First-principles data

DFT-PBEsol predicts that Pd6NiBi (space group P4/mmm) has an electronic density of states near the Fermi level (within about 0.2 eV) of 1.423 states/eV per atom, a spin polarization near the Fermi level of -42.52 %, a GH of 41.53 GPa, a Hill-averaged Young's modulus of 115.3 GPa, an elastic constant C11 of 210.7 GPa and an elastic constant C12 of 154.7 GPa.

DFT-HSE06 gives CoGeTi (space group P6_3/mmc, #194) a bulk modulus B of 189 GPa.

DFT (LDA) gives Hf2Pt2S10V (space group P-3m1, #164) a theoretical bandgap of 0.00 eV.

DFT-r2SCAN predicts that ordered Ca3Mo0.5W0.5O6 (space group R-3, #148) (remark: doubtful) has a mh* (harmonic average over directions) of 9.083 m0.

DFT-r2SCAN predicts that BaHfS4Sr (space group P2_1/m, #11) has a CBM effective mass of 0.64 m0.

PET-OMat-S (machine-learned potential) predicts that CdCu2GeS3Se (space group Cm, #8) has a min. optical phonon freq. at Γ (imag. as negative) of 50.78 cm-1.

DFT-PBEsol predicts that MgZn6Se5Te2 (space group R3m) (-1.6% biaxial strain in the (0001) plane) has a volume per atom of 24.0 A^3/atom.

DFT-r2SCAN predicts that Fe4Mn (space group C2/m, #12) (+1.2% biaxial strain in the (001) plane) has a magnetic moment per atom of 2.67 μB/atom.

DFT-PBEsol gives CoRh2Se4 (space group C2/m, #12) a length of lattice vector a of 11.86 Å, a lattice constant b of 3.652 Å, a c-axis lattice parameter of 6.305 Å, a ρ_calc of 8.141 g/cc, an average nearest-neighbor distance of 2.427 Å and a lattice parameter β (conventional cell) of 119.8 degrees.

MACE-MPA-0+D3(BJ) (machine-learned potential) predicts that copper metavanadate (space group Amm2, #38) has a bulk modulus B of 60 GPa.

EAM (force field) gives MoNi7 (space group P-6m2, #187) (+1% biaxial strain in the (0001) plane) a volume per atom of 11.7 A^3/atom.

MS0 predicts that NNbTi3 (space group Pm-3m, #221) has an enthalpy of formation of -0.78 eV atom⁻¹.